| Compound | Symmetry | System | Functional | Result |
|---|---|---|---|---|
| lithium manganese dioxide | P2/c | at 4 GPa | DFT-PBE | magnetization M 0.00 μ_B/atom |
| gadolinium sesquioxide | P3̄m1 | on the lattice of Y2O3 | DFT-PBEsol | maximum local spin moment 6.875 μ_B |